First-principles data

trigonal Ta2Zn4O9 [P-3c1, no. 165], temp. 300 K by DFT (r2SCAN) → single-grain lattice thermal conductivity κl (a axis, 100 nm grain) 2.3 W/(m K), intragrain lattice thermal conductivity along b for a grain size of 100 nm 2.3 W/(m K), intragranular κ_lat along the c axis (grain size 100 nm) 2.4 W/(m K)
EuHCl [P4/nmm], at 300 K by DFT (r2SCAN) → single-grain lattice thermal conductivity κl (a axis, 100 nm grain) 3.1 W/(m K), intragrain lattice thermal conductivity along b for a grain size of 100 nm 3.1 W/(m K), intragranular κ_lat along the c axis (grain size 100 nm) 1.6 W/(m K)
orthorhombic TaO2I [Cmcm, no. 63], temp. 300 K by r2SCAN+rVV10 → single-grain lattice thermal conductivity κl (a axis, 100 nm grain) 15 W/(m K), intragrain lattice thermal conductivity along b for a grain size of 100 nm 0.55 W/(m K), intragranular κ_lat along the c axis (grain size 100 nm) 10 W/(m K)
UNCl [P4/nmm], at 300 K by DFT (r2SCAN) → single-grain lattice thermal conductivity κl (a axis, 100 nm grain) 6.7 W/(m K), intragrain lattice thermal conductivity along b for a grain size of 100 nm 6.7 W/(m K), intragranular κ_lat along the c axis (grain size 100 nm) 0.60 W/(m K)